DFT results

r2SCAN predicts that an O atom (bonded to 3 In and 1 Zn; 2.86 Å from the defect) at an O vacancy with one H 2.5 Å away (charge -1; as H on metal; the missing O was bonded to 2 In and 1 Ga; the metals nearest to the vacant site are In at 1.4 Å, Ga at 1.6 Å, In at 2.2 Å, In at 3.2 Å and In at 3.5 Å) in a-In–Ga–Zn–O with cation ratio In:Ga:Zn = 10:1:1 (remark: not checked against measurements; a learned potential made the glass; metals trap two of the electrons, and in HSE06 such forms are almost never as stable as charge +1; without the cell's charged background, about 0.2 eV higher per unit of positive charge; with the core hole its sign may differ) has an initial-state O 1s binding-energy shift (relative to its element's mean in the defect-free film) of 0.21 eV and an initial-state O 1s binding-energy shift (relative to the same atom without the defect) of 0.18 eV.

r2SCAN gives an O atom (bonded to 1 Ga and 3 Zn; 2.92 Å from the defect) at an O vacancy holding one H (charge -1; as H on metal; the missing O was bonded to 1 Ga and 3 Zn; nearest metals Ga at 1.8 Å, Zn at 2.6 Å, Zn at 2.6 Å, Zn at 2.7 Å and Ga at 2.8 Å) in amorphous oxide of Ga and Zn in the atomic ratio 1:1 (remark: not checked against measurements; a learned potential made the glass; metals trap two of the electrons; includes a lasting rearrangement of the glass; without the cell's charged background, about 0.2 eV higher per unit of positive charge; with the core hole its sign may differ) an initial-state O 1s binding-energy shift (relative to its element's mean in the defect-free film) of 0.72 eV and an initial-state O 1s binding-energy shift (relative to the same atom without the defect) of -0.21 eV.